Computed values

At the DFT-HSE06 level, a Ta interstitial (Ta_i) in α-Al2O3 (charge +2, spin 1/2, about Ci symmetry, nucleus: Al with 6 O at 1.82 to 2.02 Å, 3.71 Å from the atom with the most spin, mean of 4 alike) (remark: this charge is never the stable one; the isotropic part lacks core polarization) shows a ²⁷Al isotropic hyperfine coupling constant of 9.36 MHz and a ²⁷Al anisotropic hyperfine constant b (A∥ = a + 2b) of 0.78 MHz. According to DD-PBE0 on HSE06 geometries, a defect pair of an Al vacancy and a Ga substitutional on Al (V_Al–Ga_Al) in wurtzite AlN (P6_3mc) (charge 0, spin 3/2, about Cs symmetry, nucleus: Al with 4 N at 1.87 to 1.89 Å, 1.88 Å from the atom with the most spin, mean of 2 alike) (remark: the isotropic part lacks core polarization) has a ²⁷Al isotropic hyperfine coupling constant of -7.32 MHz and a ²⁷Al anisotropic hyperfine constant b (A∥ = a + 2b) of 0.45 MHz.